Computed values

When SiCl4 adsorbed on β-Si3N4(0001) with 6.0 NH2 and 6.0 NH per nm² (coverage 0.67 per nm², intact) is calculated with RPA+rSE@PBEsol//r²SCAN+rVV10 (remark: not checked against measurements), the adsorption energy (negative if bound) is -0.37 eV.

When SiMeCl3 adsorbed on bare Si(100), with buckled dimers (p(2×2)) (non-dissociative adsorption, θ = 0.85 nm⁻²) is calculated with rev-vdW-DF2//r²SCAN+rVV10 (remark: the same calculation in r2SCAN+rVV10 missed its lab check; at best metastable, as a reacted form is lower in r2SCAN+rVV10), the adsorption energy (negative if bound) is -0.49 eV.

When MoOCl4 adsorbed on Mo(321) precovered with 10.8 H per nm² (1.11 nm² cell) is calculated with r²SCAN+rVV10//rev-vdW-DF2 (remark: the same calculation in rev-vdW-DF2 missed its lab check on clean surfaces; it may split as it lands), the adsorption energy (negative if bound) is -5.81 eV and the change in adsorption energy from the clean surface (positive if weaker) is 1.79 eV.

We ran RPA@PBEsol//r²SCAN+rVV10 on SiH<sub>4</sub> adsorbed on an amorphous SiO<sub>2</sub> surface carrying 4.1 F per nm² (non-dissociative adsorption, θ = 0.69 nm⁻²) (remark: not checked against measurements; one small patch, and a learned potential made the glass; the surface is metastable, as it has a lower form) and found that its adsorption energy (negative if bound) is -0.18 eV.